{"compound": "amorphous InGaZnO4 (cooled at 270 K/ps)", "system": "O atom (bonded to 2 In and 1 Ga at 1.84 to 2.08 Å), defect-free, quenched sample 7", "method": "HSE06 on r2SCAN geometries", "remark": "such values missed their lab check; a learned potential made the glass", "NQCC C_Q for ¹⁷O [MHz]": 5.57}